Calculated properties

Crystal  Symmetry  System  Method  Remark  Surface energy per unit area [J/m2]
monoclinic Co2Fe(110) surface  C2/m, No. 12  3.4 Å film  HSE06  doubtful: it includes the strain energy of another functional's geometry  2.43